Simulation summary

Task: estimate the HISS result for Ca2NbPt3Ge4 (space group C222).
Answer: electronic DOS in a window of about ±0.4 eV centered on the Fermi energy 0.318 states/eV per atom